When Sr₄Pt₃Bi₈ (space group P4̄m2) is calculated with r2SCAN+rVV10, the spectral width of the hyperbolic regime is 0.00 eV and the average interband ε₂ between 800 and 2500 nm is 29.
When CaAu4Zn6 (space group P-6m2) is calculated with r2SCAN, the colour parameter L* is 92, the a* value is -1, the b* value is 2 and the C* (CIELAB color) is 2.